Calculated properties

Crystal, Symmetry, System, Functional, Remark, Result
Ga₂ZnIr₃, "P4/mmm, no. 123", "Ni(Zn), substituted fraction x = 1/4", PET-OMat-S (machine-learned potential), -, substitutional energy 0.88 eV
RuScBa₂O₆, "Fm3̄m, no. 225", "Baᵢ⁰, 30-atom host supercell", r2SCANh, not the ground state, calculated electronic gap between occupied and empty levels 0.884 eV; net spin magnetisation per cell 7 μ_B; maximum local spin moment 1.738 μ_B
AlCrF₆, "R3̄, no. 148", -, PBEsol, -, maximum local spin moment 2.502 μ_B
Au3Ag3In2, P3m1, "(11-20) surface, 5.9 Å film", WC, doubtful, electronic DOS in a window of about ±0.2 eV centered on the Fermi energy 0.420 states/eV per atom
Pt₂YMgSi₂(112̄0) surface, "P3̄m1, no. 164", 6.3 Å thick film, v2-sregTM, -, calculated energy gap 0.00 eV
TeBr₄, "C2/c, no. 15", "V(Br)⁰ (2-fold site), 30-atom host supercell", HSE06+D3(BJ), -, calculated electronic gap between occupied and empty levels 1.340 eV; net spin magnetisation per cell 1 μ_B; maximum local spin moment 0.328 μ_B
HfK₂HF₅, "Amm2, no. 38", -, HSE06, -, electron effective mass m* 1.47 m₀
Ga₄Pt₂Ca₃, "C2/m, no. 12", "Au(Pt), substituted fraction x = 1/6", MACE-MPA-0 (machine-learned potential), -, substitutional energy 0.64 eV
Sb₄CuNiC₂S₄, "Cm, no. 8", -, PET-OMat-S (machine-learned potential), -, bulk modulus K 62 GPa
CaCu2Si, R-3m, -, PBEsol, without LO-TO splitting, highest-frequency Γ mode without LO–TO splitting 344 cm⁻¹
W₂LaRbO₈, "C2/m, no. 12", -, PBEsol, -, calculated largest energy gap near the Fermi level 3.656 eV; calculated electronic gap between occupied and empty levels 3.656 eV
Cs2Rb2RhO4, Cm, -, vdW-DF-cx, -, total magnetic moment per atom 0.33 μB per atom